| compound | case | functional | remark | log10 of the reactive sticking coefficient at 250 °C |
|---|---|---|---|---|
| bare TiN(100) | reaction [C4H9S]* + Ru(dmbd)(CO)3 → [C4H9S]Ru(dmbd)(CO)2* + CO (Ru(dmbd)(CO)3 = tricarbonyl(2,3-dimethylbutadiene)ruthenium) at a full inhibitor layer of butanethiol (bound by BuSH → C4H9S* + ½ H2; 5.6 per nm²), 1.78 nm² cell, gas at 10 Pa | transition-state theory on rev-vdW-DF2//r2SCAN+rVV10 | not checked against measurements; from a constrained structure, not a true saddle; the reference layer relaxed to a lower form; with estimated vibrations | -57.1 |